Calculated properties

* cubic LaZn(110)/half-Heusler HoAuSn(110) interface: r2SCAN+rVV10 with HSE06 band edges (remark: this method failed a lab check: a barrier's change between two metals on one substrate; 4f levels left out) E_c − E_F at the interface 0.14 eV, E_F − E_v at the interface -0.10 eV
* IrO2/InGaP2(001): r2SCAN with HSE06 band edges (remark: this method failed a lab check: a barrier's change between two contacts on one III–V crystal; this method failed a lab check: a barrier's change between two nitrides or other such compounds on Si or Ge) E_c − E_F at the interface 0.96 eV, E_F − E_v at the interface 0.78 eV